Computed values

ordered Rb<sub>3</sub>AuBr<sub>1.5</sub>Cl<sub>0.5</sub> (No. 12); r2SCAN+rVV10 shifted to the HSE06 gap; static refractive index n(0) 1.78; ion-clamped dielectric constant 3.18; optical constant n at 589 nm 1.85; birefringence in the long-wavelength limit 0.014; optical anisotropy Δn (589 nm) 0.028; Abbe number 14
InYTeO<sub>6</sub> (No. 149); r2SCAN shifted to the HSE06 gap; static refractive index n(0) 1.87; ion-clamped dielectric constant 3.51; optical constant n at 589 nm 1.90; birefringence in the long-wavelength limit 0.048; optical anisotropy Δn (589 nm) 0.049; Abbe number 44
Cs<sub>2</sub>O<sub>2</sub>Br (No. 12); r2SCAN+rVV10 shifted to the HSE06 gap; static refractive index n(0) 1.57; ion-clamped dielectric constant 2.48; optical constant n at 589 nm 1.59; birefringence in the long-wavelength limit 0.078; optical anisotropy Δn (589 nm) 0.083; photon energy at which the direct absorption coefficient reaches 1 μm⁻¹ 4.25 eV
HfMn<sub>2</sub>Sr<sub>3</sub>O<sub>9</sub> (No. 164); r2SCAN+U shifted to the HSE06 gap; static refractive index n(0) 2.27; ion-clamped dielectric constant 5.14; optical constant n at 589 nm 2.38; birefringence in the long-wavelength limit 0.003; optical anisotropy Δn (589 nm) 0.003; Abbe number 14
Ga<sub>2</sub>SrS<sub>4</sub> (No. 66); r2SCAN shifted to the HSE06 gap; static refractive index n(0) 2.19; ion-clamped dielectric constant 4.81; optical constant n at 589 nm 2.27; birefringence in the long-wavelength limit 0.145; optical anisotropy Δn (589 nm) 0.162; Abbe number 22
MgPTe<sub>3</sub> (No. 148); r2SCAN+rVV10 shifted to the HSE06 gap; static refractive index n(0) 3.02; ion-clamped dielectric constant 9.12; optical constant n at 589 nm 3.73; birefringence in the long-wavelength limit 0.429; optical anisotropy Δn (589 nm) 0.499; photon energy at which the direct absorption coefficient reaches 1 μm⁻¹ 2.00 eV
Tl3Bi3NpSe8 (R-3m); r2SCAN+rVV10 shifted to the HSE06 gap; static refractive index n(0) 3.49; ion-clamped dielectric constant 12.2; optical constant n at 589 nm 4.43; birefringence in the long-wavelength limit 0.013; optical anisotropy Δn (589 nm) 0.057; photon energy at which the direct absorption coefficient reaches 1 μm⁻¹ 1.42 eV
La<sub>3</sub>N<sub>2</sub>Cl<sub>3</sub> (No. 63); r2SCAN+rVV10 shifted to the HSE06 gap; static refractive index n(0) 2.22; ion-clamped dielectric constant 4.93; optical constant n at 589 nm 2.31; birefringence in the long-wavelength limit 0.132; optical anisotropy Δn (589 nm) 0.159; photon energy at which the direct absorption coefficient reaches 1 μm⁻¹ 2.85 eV
C3H7N11O2 (Cc); r2SCAN+rVV10 shifted to the HSE06 gap; static refractive index n(0) 1.93; ion-clamped dielectric constant 3.73; optical constant n at 589 nm 2.14; birefringence in the long-wavelength limit 0.589; optical anisotropy Δn (589 nm) 0.869; photon energy at which the direct absorption coefficient reaches 1 μm⁻¹ 2.37 eV
C<sub>13</sub>H<sub>9</sub>BF<sub>2</sub>N<sub>2</sub>O (No. 9); r2SCAN+rVV10 shifted to the HSE06 gap; static refractive index n(0) 1.99; ion-clamped dielectric constant 3.96; optical constant n at 589 nm 2.47; birefringence in the long-wavelength limit 0.616; optical anisotropy Δn (589 nm) 1.198; photon energy at which the direct absorption coefficient reaches 1 μm⁻¹ 2.34 eV
C<sub>15</sub>H<sub>11</sub>IO<sub>2</sub>S (No. 2); r2SCAN+rVV10 shifted to the HSE06 gap; static refractive index n(0) 1.92; ion-clamped dielectric constant 3.68; optical constant n at 589 nm 2.01; birefringence in the long-wavelength limit 0.547; optical anisotropy Δn (589 nm) 0.684; Abbe number 12
VSrK<sub>2</sub>B<sub>5</sub>O<sub>12</sub> (No. 4); r2SCAN shifted to the HSE06 gap; static refractive index n(0) 1.64; ion-clamped dielectric constant 2.68; optical constant n at 589 nm 1.66; birefringence in the long-wavelength limit 0.067; optical anisotropy Δn (589 nm) 0.072; Abbe number 47
ZrGa<sub>2</sub>Br<sub>4</sub>Cl<sub>2</sub> (No. 12); r2SCAN+rVV10 shifted to the HSE06 gap; static refractive index n(0) 2.13; ion-clamped dielectric constant 4.55; optical constant n at 589 nm 2.25; birefringence in the long-wavelength limit 0.098; optical anisotropy Δn (589 nm) 0.139; Abbe number 12
BiSCl (Pnma); r2SCAN shifted to the HSE06 gap+SOC; static refractive index n(0) 2.75; ion-clamped dielectric constant 7.58; optical constant n at 589 nm 3.19; birefringence in the long-wavelength limit 0.122; optical anisotropy Δn (589 nm) 0.220; photon energy at which the direct absorption coefficient reaches 1 μm⁻¹ 2.14 eV
NpNa<sub>5</sub>O<sub>6</sub> (No. 12); r2SCAN shifted to the HSE06 gap; static refractive index n(0) 1.86; ion-clamped dielectric constant 3.46; optical constant n at 589 nm 1.92; birefringence in the long-wavelength limit 0.007; optical anisotropy Δn (589 nm) 0.004; Abbe number 20
alpha-quartz-type FePO<sub>4</sub> (No. 152); r2SCAN+U shifted to the HSE06 gap; static refractive index n(0) 1.71; ion-clamped dielectric constant 2.91; optical constant n at 589 nm 1.75; birefringence in the long-wavelength limit 0.030; optical anisotropy Δn (589 nm) 0.036; Abbe number 23; vs measured: FePO4 (heterosite, Pnma): refractive index 1.89 (at 589 nm, middle principal value, natural mineral, may contain Mn)